Simulation summary

## Mg4YCu [Cmmm], Ca substituting for Mg (site 6 of 6), 1 in 32
PET-OMat-S (machine-learned potential) results
substitution energy E_sub: 0.26 eV

## monoclinic SrPdIn4 [#11], Au-on-Pd substitution, 1 in 4
r²SCAN+rVV10 results
remark: doubtful
substitution energy E_sub: 0.40 eV

## ScWF6 [Fm-3m], Ta substituting for W, 1 in 4
BEEF-vdW results
remark: doubtful: a missing or small moment may come from starting with too little spin, or none
substitution energy E_sub: -3.27 eV

## monoclinic YScIn2N4 [#12], Lu-on-Sc substitution, 1 in 4
SevenNet-l3i5+D3(BJ) (machine-learned potential) results
substitution energy E_sub: -0.17 eV

## orthorhombic Au13Ag3 [#38], Cu-on-Ag substitution (next to 2 Ag and 10 Au), 1 in 6
GGA-PBEsol results
substitution energy E_sub: 0.20 eV

## tetragonal CaWO4 [#88], Sn-on-Ca substitution, 1 in 8
r²SCAN results
substitution energy E_sub: 5.66 eV

## orthorhombic Ta5AlSi2 [#69], Sn-on-Al substitution, 1 in 4
HSE results
substitution energy E_sub: 0.85 eV

## clausthalite (PbSe), Na-on-Pb substitution, 1 in 16
r²SCAN+SOC results
remark: doubtful: it includes the strain energy of another functional's geometry
substitution energy E_sub: -0.72 eV